DFT results

AlB3P2As2 (P3m1, No. 156), -1% biaxial strain in the (0001) plane / MN15-L / density of states within about 0.2 eV of the Fermi level: 0.147 states/eV per atom
Li7P (Fm-3m, No. 225) / BLYP / density of states within about 0.2 eV of the Fermi level: 0.400 states/eV per atom